DFT results

Within r2SCAN+rVV10, CF2 on hydroxylated monoclinic HfO2(001) with 7.6 bridging OH per nm² (undissociated, 0.95 molecules/nm²) (remark: at best metastable, as a reacted form is lower in r2SCAN+rVV10) is found to have an E_def,surf of 1.04 eV, an E_def(adsorbate) of 0.28 eV, an adsorbate-surface interaction energy E_int at the adsorbed geometry of -2.85 eV, a nonlocal dispersion contribution to the adsorption energy of -0.22 eV, a ΔE_ZPE on adsorption of 0.10 eV and a highest harmonic wavenumber of the adsorbate of 1081 cm^-1.
Within transition-state theory on CCSD(T)//PBE0-D3(BJ), the gas-phase reaction TiF4 + H2O → TiF3(OH) + HF (remark: not checked against measurements; the saddle lies below the separated products; the barrier from the reactants' complex may be much higher) is found to have a decadic logarithm of the rate per molecule (s⁻¹) at T = 200 °C with 100 Pa of the co-reactant of -0.2, a decadic logarithm of the rate per molecule (s⁻¹) at T = 300 °C with 100 Pa of the co-reactant of 0.4 and a decadic logarithm of the rate per molecule (s⁻¹) at T = 400 °C with 100 Pa of the co-reactant of 0.9.
An O atom (bonded to 1 In, 2 Ga and 1 Zn; to 1 In and 2 Zn without the defect; 3.46 Å from the defect) at interstitial H (charge -1; as a hydroxyl; nearest metals In at 2.5 Å, Zn at 2.5 Å, In at 2.9 Å, Zn at 3.0 Å and In at 3.2 Å) in amorphous In-Ga-Zn oxide (In:Ga:Zn = 2:2:1) was studied in HSE06 on r2SCAN geometries (remark: such values missed their lab check; a learned potential made the glass; metals trap two of the electrons, and in HSE06 such forms are almost never as stable as charge +1; includes a lasting rearrangement of the glass), where its ¹⁷O quadrupole coupling C_Q (eQV_zz/h) equals 3.12 MHz.
Within harmonic transition-state theory on r2SCAN+rVV10//rev-vdW-DF2, the reaction MoO2(C2H5)F* → MoO2(C2H4)F* + H* on Mo(110) (remark: the same calculation in rev-vdW-DF2 missed its lab check on barriers) is found to have a base-10 logarithm of the forward reaction rate constant in s⁻¹ at 200 °C of 9.6, a base-10 logarithm of the forward reaction rate constant in s⁻¹ at 300 °C of 10.1, a base-10 logarithm of the forward reaction rate constant in s⁻¹ at 400 °C of 10.5 and a log10(k_rev/s⁻¹) at 300 °C, per site at unit coverages of 1.6.
perovskite-phase SrTiO3 with Hf occupying 1 of the Ti sites in 4 formula units (P1 phase, (001) film, biaxial strain of 0%, a ≤ b in pseudocubic notation) was studied in DFT (LDA) (remark: the same calculation in PBEsol on the r2SCAN+rVV10 structure missed its lab check; for one orientation of the dopants; its symmetry isn't settled), where its electronic contribution to the permittivity along a equals 5.62, its ε∞ (E ∥ b) equals 5.65 and its ε∞ along c equals 5.56.
an adlayer of Cp on Al-terminated θ-CuAl2(001) (supercell area of 1.83 nm²) was studied in rev-vdW-DF2, where its work function at an adsorbate density of 0.5 nm⁻² equals 3.94 eV, its average Bader charge per adsorbate at a coverage of 0.5 nm⁻² equals -0.70 e, its work function at an adsorbate density of 1.1 nm⁻² equals 4.09 eV, its average Bader charge per adsorbate at a coverage of 1.1 nm⁻² equals -1.79 e, its work function at an adsorbate density of 1.6 nm⁻² equals 4.05 eV and its average Bader charge per adsorbate at a coverage of 1.6 nm⁻² equals -1.46 e.
Within r2SCAN+rVV10, wurtzite GaN doped with 33.3% Sc on the cation sites ((0001) growth plane, -1% biaxial strain, disorder represented by a single quasi-random Ga32Sc16N48 supercell) (remark: not checked against measurements) is found to have a c-axis longitudinal speed of sound under open-circuit conditions of 7.31 km s⁻¹.
Within HSE06 (partly with r2SCAN force constants) + T-matrix and Boltzmann transport, substitutional sulfur in Ge-I (net charge: +1, unpaired electrons: 1, free-carrier scattering omitted) (remark: the same calculation in r2SCAN missed its lab check on dopants that give free carriers; leaves out scattering by the defect's spin or reorientation; from a small supercell, whose images affect the defect strongly) is found to have a lattice thermal conductivity (LTC) with 1 × 10^17 defects/cm^3 at T = 300 K of 66.3 W/mK, a lattice thermal conductivity at 300 K for a defect concentration of 1 × 10¹⁸ cm⁻³ of 65.1 W/mK, a lattice thermal conductivity at 300 K for a defect concentration of 1 × 10¹⁹ cm⁻³ of 56.7 W/mK, a κL at 300 K with 1 × 10²⁰ defects/cm³ of 33.3 W/mK and a phonon thermal conductivity at 300 K and a defect density of 1 × 10²¹ cm⁻³ of 11.7 W/mK.
Within PBEsol on rescaled r2SCAN geometries (VASP), nitrogen interstitial at an intrinsic-type stacking fault with (111) fault plane in cubic Ru (Fm-3m) (referenced to its energetically preferred bulk position) (remark: not checked against measurements) is found to have an E_seg (2.3 Å from the fault midplane, coordinated by 6 Ru) of 1.029 eV and an E_seg (4.3 Å from the fault midplane, coordinated by 6 Ru) of 0.101 eV.
Within r2SCAN with semicore states, a Ga atom (bonded to 4 O at 1.83 to 1.89 Å) in InGaZnO4 in a low-density amorphous state at 5.53 g/cm³ (melt-quench model no. 2, without defects) (remark: such values missed their lab check; a learned potential made the glass) is found to have a nuclear quadrupole coupling constant C_Q of ⁷¹Ga of -17.4 MHz.
an isolated Ta⁰–W⁰ atom pair (ΔE = E_pair − ΣE_atom, lowest electronic state identified) was studied in scalar-relativistic PBE0 (remark: not checked against measurements), where its interaction energy at a separation of 0.45 Å equals 7143.3 eV, its interaction energy at a separation of 0.5 Å equals 5018.6 eV, its interaction energy at a separation of 0.6 Å equals 2541.8 eV, its interaction energy at a separation of 0.7 Å equals 1361.2 eV, its interaction energy at a separation of 0.8 Å equals 764.4 eV and its interaction energy at a separation of 0.9 Å equals 440.2 eV.
Within DFT-r2SCAN, an O atom (bonded to 3 Ga; 3.39 Å from the defect) at interstitial H (charge -1; as a hydroxyl; nearest metals Zn at 2.2 Å, Ga at 2.5 Å, Ga at 2.7 Å, In at 2.8 Å and Ga at 3.0 Å) in amorphous indium gallium zinc oxide with an atomic ratio of In:Ga:Zn = 1:3:2 (remark: such values missed their lab check; a learned potential made the glass; it may ionize in a larger cell; metals trap two of the electrons, and in HSE06 such forms are almost never as stable as charge +1; includes a lasting rearrangement of the glass) is found to have a ¹⁷O quadrupole coupling C_Q (eQV_zz/h) of 5.98 MHz and an EFG asymmetry parameter η of 0.11.